PBE gives orthorhombic Al₂Ga₃As₅ (Imm2, orthorhombic) a theoretical bandgap energy of 1.06 eV. In experiments on Al0.40Ga0.60As (alloy, F-43m), the band gap is 1.92 eV (film, 296 K, band-edge photoluminescence peak energy, composition by AES).
PET-OMat-S (machine-learned potential) predicts that CrMo3N2 (C2/m) has a Voigt–Reuss–Hill shear modulus of 118.6 GPa, a VRH Young's modulus of 309.1 GPa, a polycrystalline Poisson's ratio ν (Hill average) of 0.303, a longitudinal wave velocity of the polycrystalline aggregate of 6.899 km s⁻¹, a transverse wave speed c_T in a polycrystalline solid of 3.669 km s⁻¹ and an elastic-constant Debye temperature T_D of 539.9 K.
PBEsol gives cubic NbScBa₂S₆ (Fm3̄m, cubic) a formation energy from the elements of -1.71 eV atom⁻¹.
LDA predicts that orthorhombic SnSi₁₁ (C222, orthorhombic) (remark: doubtful: it includes the strain energy of another functional's geometry) has a formation energy from the elements of 0.25 eV atom⁻¹.